r²SCAN run on Mg3Rh5Si2 (space group #127) finished: real relative permittivity (n² − k²) at 633 nm = -3.7, ε″(633 nm) = 17
r²SCAN run on Ba2VN3 (space group Cmcm) finished: absolute value of the nuclear quadrupole coupling constant of vanadium = 6.32 MHz, highest zero-field quadrupole resonance frequency of the V nuclei = 1.34 MHz
r²SCAN run on MgTi3Rh4 (space group #166) finished: mean Bader charge on magnesium atoms = 1.58 e, mean Bader charge on titanium atoms = 1.49 e, mean Bader charge on rhodium atoms = -1.51 e
r²SCAN run on Cr2Ni5Rh5 (space group #12) finished: net spin moment = 0.00 μ_B/atom
r²SCAN run on Nb12IrPt3 (space group #47) finished: occupation n_4d per Nb atom = 4.2, centroid of the occupied Nb 4d PDOS (E_F = 0) = -2.42 eV, occupation n_5d per Ir atom = 7.7, centroid of the occupied Ir 5d PDOS (E_F = 0) = -3.64 eV, occupation n_5d per Pt atom = 8.7, centroid of the occupied Pt 5d PDOS (E_F = 0) = -4.46 eV
r²SCAN run on Sr2CuAg2 (space group #12) finished: elastic constant C44 = 19.2 GPa, elastic constant C55 = 17.2 GPa, elastic constant C66 = 17.4 GPa, elastic constant C15 = -6.7 GPa, elastic constant C25 = -3.4 GPa, elastic constant C35 = -6.6 GPa
r2SCAN + SOC run on C10H16CdN2O4S4 (space group P-1) finished: r2SCAN band gap with spin-orbit coupling = 4.57 eV
r²SCAN run on Ag2ZnGa3 (space group Pmm2) finished: ε_2 at 0.5 eV excluding the intraband (Drude) term = 168, ε_2 at 0.75 eV excluding the intraband (Drude) term = 116, ε_2 at 1 eV excluding the intraband (Drude) term = 62, ε_2 at 1.25 eV excluding the intraband (Drude) term = 44, ε_2 at 1.5 eV excluding the intraband (Drude) term = 32, ε_2 at 2 eV excluding the intraband (Drude) term = 19
r2SCAN+U+rVV10 run on Hg3CrSe2F6 (space group P-3m1) finished: Cr–F nearest-neighbor distance = 1.83 Å, Hg–Se nearest-neighbor distance = 2.48 Å
r²SCAN run on AuGe13Si17P (space group #1) finished: ħω_p = 1.00 eV, root-mean-square Fermi velocity = 2.65 ×10⁵ m/s, ρλ = 152 ×10⁻¹⁶ Ω m², minimum plasma frequency = 0.51 eV, maximum Drude plasma frequency = 1.47 eV, ρ_0λ along the best axis = 77.8 ×10⁻¹⁶ Ω m²
r²SCAN run on Cs2PbO3 (space group #63) finished: electron band mass = 0.55 mₑ
r²SCAN run on Zr3RhGa5 (space group P-62m) finished: theoretical band gap = 0.00 eV
r²SCAN run on SmNiP (space group #194) finished: CIELAB lightness L* = 66, CIELAB red-green coordinate a* = 6, CIELAB yellow-blue coordinate b* = 8, CIELAB chroma C* = 10
r²SCAN run on EuNbO3 (space group Imma) finished: net spin moment = 1.36 μ_B/atom
HSE06 run on HgCoBr4 (space group #112) finished: theoretical band gap = 2.85 eV
r2SCAN+rVV10 run on SiAsS (space group P-1) finished: Bader volume averaged over Si sites = 10.3 Å^3, Bader volume averaged over As sites = 28.4 Å^3, Bader volume averaged over S sites = 31.0 Å^3
r²SCAN run on La5Mg4Ga (space group P4/mmm) finished: orbital-resolved DOS at E_F for La 5d (eV⁻¹ per La atom) = 1.10, orbital-resolved DOS at E_F for La 4f (eV⁻¹ per La atom) = 0.11, orbital-resolved DOS at E_F for Ga 4s (eV⁻¹ per Ga atom) = 0.035, orbital-resolved DOS at E_F for Ga 4p (eV⁻¹ per Ga atom) = 0.53
r2SCAN+U run on Mn3OF5 (space group #2) finished: EFG V_zz (O) = -9.69 ×10²¹ V/m², O quadrupolar asymmetry parameter η_Q = 0.46, absolute value of the nuclear quadrupole coupling constant of oxygen = 6.00 MHz, highest zero-field quadrupole resonance frequency of the O nuclei = 1.73 MHz
r2SCAN+U+rVV10 shifted to the HSE06 gap run on C12H18MnO14S2 (space group P-1) finished: zero-frequency electronic refractive index = 1.73, electronic contribution to the dielectric constant = 2.98, refractive index at 589 nm = 1.77, optical anisotropy Δn in the long-wavelength limit = 0.391, refractive-index anisotropy at 589 nm = 0.436, reciprocal dispersive power = 22
r²SCAN run on Ti6Al2P (space group #189) finished: theoretical band gap = 0.00 eV
r²SCAN run on K4NaF5 (space group #166) finished: Na–F nearest-neighbor distance = 2.43 Å, K–F nearest-neighbor distance = 2.63 Å
r²SCAN run on Y2CrAlC (space group #123) finished: elastic constant C11 = 202 GPa, elastic constant C12 = 18.6 GPa, elastic constant C13 = 46.0 GPa, elastic constant C33 = 219 GPa, elastic constant C44 = 71.4 GPa, elastic constant C66 = 39.8 GPa
r2SCAN+rVV10 shifted to the HSE06 gap run on Rb6Au2BrCl3 (space group #12) finished: energy at which direct absorption first reaches 1 per micrometre = 3.88 eV, theoretical onset energy in excess of the band gap E_g = 0.24 eV, energy at which direct absorption first reaches 10 per micrometre = 3.91 eV, coefficient of direct absorption for 589 nm light = 0.00 per μm, ideal PCE at 0.5 μm absorber thickness (direct transitions only) = 0.1 %
r2SCAN shifted to the HSE06 gap + SOC run on KBa2PaO5 (space group Immm) finished: energy at which direct absorption first reaches 1 per micrometre = 4.83 eV, theoretical onset energy in excess of the band gap E_g = 0.77 eV, energy at which direct absorption first reaches 10 per micrometre = 5.77 eV, coefficient of direct absorption for 589 nm light = 0.00 per μm, ideal PCE at 0.5 μm absorber thickness (direct transitions only) = 0.0 %
HSE06 run on Ce4UO8S2 (space group R-3m) finished: theoretical band gap = 0.00 eV
r2SCAN+rVV10 run on (C4H6O6)(C4H4N2) (space group P1) finished: occupation n_2p per C atom = 2.5, carbon 2p band centre (filled states only, valence band top at zero) = -5.45 eV, occupation n_1s per H atom = 0.6, hydrogen 1s band centre (filled states only, valence band top at zero) = -6.13 eV, occupation n_2p per O atom = 4.7, oxygen 2p band centre (filled states only, valence band top at zero) = -3.56 eV
r²SCAN run on RaRuF6 (space group #166) finished: formation energy from the elements = -2.90 eV atom⁻¹
r²SCAN run on Ag2AuZn7 (space group #8) finished: ε_2 at 3 eV excluding the intraband (Drude) term = 11, ε_2 at 5 eV excluding the intraband (Drude) term = 2.9
r2SCAN+rVV10 run on Tl2AsOF5 (space group #107) finished: mean Bader charge on thallium atoms = 0.89 e, mean Bader charge on arsenic atoms = 3.08 e, mean Bader charge on oxygen atoms = -1.20 e, mean Bader charge on fluorine atoms = -0.73 e
r2SCAN+rVV10 run on La6PdTe2 (space group #189) finished: theoretical band gap with SOC = 0.00 eV
r2SCAN+rVV10 run on C18H14N2 (space group #7) finished: electron band mass = 3.30 mₑ
r²SCAN run on TiNi4Zn3 (space group #51) finished: V/N = 11.9 Å³ per atom